Simulation summary

BiTe2 in #12, no spin by r²SCAN+rVV10 => calculated density 7.33 g/cm³, E_coh 2.70 eV/atom, electronic DOS g(EF) 0.092 per eV per atom
V2BS in #194 by DFT (PBEsol) => calculated density 5.36 g/cm³, E_hull (compound itself excluded from the hull) 164 meV/atom, electronic DOS g(EF) 0.49 per eV per atom
V3TaB6 in #38 by DFT (r2SCAN) => calculated density 7.55 g/cm³, E_hull (compound itself excluded from the hull) 32 meV/atom, electronic DOS g(EF) 0.39 per eV per atom
RbKZrTe3 in C2/m by r²SCAN+rVV10 => calculated density 4.61 g/cm³, E_hull (compound itself excluded from the hull) 5 meV/atom, E_coh 3.75 eV/atom